First-principles data

K2CoO2 (potassium cobalt oxide) [No. 14]
functional: r2SCAN+U
potassium 3p occupation number per atom: 5.9
normalized first moment of the occupied K 3p projected density of states about the VBM: -13.08 eV
cobalt 3d occupation number per atom: 7.2
normalized first moment of the occupied Co 3d projected density of states about the VBM: -2.94 eV
oxygen 2p occupation number per atom: 5.2
normalized first moment of the occupied O 2p projected density of states about the VBM: -2.06 eV

NaAuGeTe3 [No. 11]
functional: r2SCAN+rVV10
gold 5d occupation number per atom: 9.5
barycentre of the filled part of the Au 5d band referenced to the Fermi energy: -5.11 eV
germanium 4s occupation number per atom: 1.7
barycentre of the filled part of the Ge 4s band referenced to the Fermi energy: -7.85 eV
germanium 4p occupation number per atom: 2.3
tellurium 5s occupation number per atom: 1.8

intermetallic Mg3PdCu2 [No. 123]
functional: DFT-r2SCAN
palladium 4d occupation number per atom: 9.7
barycentre of the filled part of the Pd 4d band referenced to the Fermi energy: -3.23 eV
copper 3d occupation number per atom: 9.9
barycentre of the filled part of the Cu 3d band referenced to the Fermi energy: -3.11 eV

alpha-Gd2Si2O7
functional: DFT-r2SCAN
gadolinium 5d occupation number per atom: 1.1
normalized first moment of the occupied Gd 5d projected density of states about the VBM: -3.10 eV
gadolinium 4f occupation number per atom: 7.1
normalized first moment of the occupied Gd 4f projected density of states about the VBM: -2.47 eV
silicon 3p occupation number per atom: 0.9
normalized first moment of the occupied Si 3p projected density of states about the VBM: -4.27 eV